Computed values

substitutional P on the Si site at the ScSi(010)/Si(001) interface, impurity sheet density 0.42×10¹⁴ cm⁻² by DFT-r2SCAN (remark: an idealized interface; this method failed its lab check) => solute segregation energy ΔE_seg referenced to a bulk-like site in Si -1.15 eV, energy to transfer the dopant from the ScSi interior to the interface 0.06 eV
tetragonal Nb₃Si₂(110) on top of orthorhombic Al₄CO₄(110) by r2SCAN+rVV10 (remark: this method failed a lab check: work of separation) => work per unit area to separate the interface into two free surfaces 1.66 J/m^2
Fm-3m SrS(100) on Pbca PdS2(001) by r2SCAN+rVV10 => work per unit area to separate the interface into two free surfaces 0.37 J/m^2, shortest nearest-neighbor distance across the interface 3.12 Å, interface dipole Δ -0.42 eV
B-terminated Ta₂B(001) (CuAl2 structure)/Ag(111) interface by r2SCAN+rVV10 => reversible work per unit area to separate the interface into two free surfaces 2.67 J/m^2, work of adhesion (capped at twice the metal surface energy) 2.48 J/m^2, θc 0 deg, interfacial spacing d 1.85 Å